Simulation summary

According to LAK + Boltzmann transport with a constant mean free path, hafnium lead carbide (space group P6₃/mmc) (r²SCAN geometry) (remark: the same calculation in r2SCAN missed its lab check; so anisotropic that a polycrystal's value can lie far from the mean) has an ordinary low-field Hall coefficient RH for B ∥ a at 295 K (negative for electrons) of -1.20 ×10⁻¹⁰ m³/C, a 295 K low-field ordinary Hall coefficient (B along c, electrons negative, holes positive) of -1.21 ×10⁻¹⁰ m³/C and an ordinary Hall coefficient R0 in the weak-field limit at 295 K, averaged over directions (negative for electron-like carriers) of -1.20 ×10⁻¹⁰ m³/C.
At the HSE06 + Boltzmann transport with a constant mean free path level, LaAuSn (space group P63mc) (r2SCAN structure) (remark: the same calculation in r2SCAN missed its lab check; its Fermi surface is small, so slight doping could change this greatly) shows an ordinary low-field Hall coefficient RH for B ∥ a at 295 K (negative for electrons) of -46.9 ×10⁻¹⁰ m³/C, a 295 K low-field ordinary Hall coefficient (B along c, electrons negative, holes positive) of 158 ×10⁻¹⁰ m³/C and an ordinary Hall coefficient R0 in the weak-field limit at 295 K, averaged over directions (negative for electron-like carriers) of 21.5 ×10⁻¹⁰ m³/C.